Formula  Symmetry  System  Theory  Remark  Result
CuAl2 (copper dialuminide)  No. 140  (100) cleavage, C16 structure, cut through one atomic plane with its atoms split between the two sides, Al-terminated on both sides  PBEsol on rescaled r2SCAN geometries  not checked against measurements; this cut was chosen for its relaxed work, and a flat one may break fewer bonds  rigid work of separation (both faces together, unrelaxed) 3.45 J/m²; peak traction (in rigid separation, estimated at r2SCAN's peak opening) 18.9 GPa
the bcc W(110) / about 5 Å of melt-quenched TiN / bcc W(110) junction  -  mean of 3 small samples, listed from the bottom up, close-packed rows parallel  r²SCAN  this method missed its lab check; a learned potential made the glass; the film has reacted with the leads  rigid work of separation (at the weakest rigid cut) 5.07 J/m²; relaxed work of separation (at the weakest rigid cut) 3.90 J/m²
CoAl (cobalt monoaluminide)  No. 221  (211) cleavage, cleaved between atomic layers 1.15 Å apart, each surface terminated by both Co and Al  r²SCAN  not checked against measurements; alternating moments, which are left out, would lower it  rigid work of separation (both faces together, unrelaxed) 6.04 J/m²; peak traction (in rigid separation) 39.4 GPa; opening at the peak traction 0.6 Å; rigid work of separation per broken bond 0.46 eV